Computed values

1. MgZnO2 (Pmc21) with Zr on 12.5% of the Zn sites (2.6×10²¹ cm⁻³), ordered alloy, periodic array of neutral dopants, at the undoped r2SCAN lattice, no spin-orbit coupling: HSE06 on r2SCAN geometries (remark: not checked against measurements; the host is distorted throughout the cell; one dopant per cell can't show mixed charge states) number of free carriers per dopant in the host's bands 0.00
2. O-substituted 2H-WSe2 (P63/mmc, 6.25% of the Se sublattice, 2.0×10²¹ dopants/cm³), bulk layered compound, periodic impurities in the neutral charge state, lattice vectors from r2SCAN+rVV10 before doping, SOC off: r2SCAN on r2SCAN+rVV10 geometries (remark: not checked against measurements) number of free carriers per dopant in the host's bands 0.00
3. MgZnO2 (Pmc21) with Hf on 12.5% of the Mg sites (2.6×10²¹ cm⁻³), ordered alloy, periodic array of neutral dopants, at the undoped r2SCAN lattice, site symmetry m, no spin-orbit coupling: LAK on r2SCAN geometries (remark: not checked against measurements; the host is distorted throughout the cell; one dopant per cell can't show mixed charge states) number of free carriers per dopant in the host's bands 0.00
4. bulk AlN (P63mc) in which boron occupies 2.78% of the aluminum positions (impurity density 1.3×10²¹ cm⁻³), periodic dopants in charge state q = 0, undoped lattice parameters from r2SCAN, w/o SOC: TASK on r2SCAN geometries (remark: not checked against measurements) number of free carriers per dopant in the host's bands 0.00
5. diamond (Fd-3m) with 3.12% of the C atoms replaced by Sn (5.5×10²¹ cm⁻³), periodic dopants in charge state q = 0, undoped lattice parameters from r2SCAN, w/o SOC: TASK on r2SCAN geometries (remark: not checked against measurements) number of free carriers per dopant in the host's bands 0.00
6. C-doped InP (F-43m, 3.1×10²⁰ cm⁻³, 1.56% of In sites substituted), neutral dopant array, unrelaxed cell (undoped r2SCAN+rVV10 lattice), site symmetry 3m, SOC off: r2SCAN (remark: not checked against measurements; another form is close in energy, and other methods may prefer it; one dopant per cell can't show mixed charge states) number of free carriers per dopant in the host's bands 0.00
7. MoTe2 (2H polytype, P63/mmc) containing 2.6×10²⁰ F atoms per cm³ on 1% of its Te lattice sites, bulk layered host, neutral dopants in periodic supercell geometry, lattice held at undoped r2SCAN+rVV10 values, site sym. m, w/o SOC: r2SCAN on r2SCAN+rVV10 geometries (remark: not checked against measurements; another form is close in energy, and other methods may prefer it; one dopant per cell can't show mixed charge states) number of free carriers per dopant in the host's bands 0.00
8. bulk GaN (P63mc) in which yttrium occupies 6.25% of the gallium positions (impurity density 2.7×10²¹ cm⁻³), periodic dopants in charge state q = 0, undoped lattice parameters from r2SCAN, w/o SOC: HSE06 on r2SCAN geometries (remark: not checked against measurements) number of free carriers per dopant in the host's bands 0.00, calculated band gap of the undoped host 3.199 eV, calculated gap between the doped cell's filled and empty bands (at the sampled k-points) 3.339 eV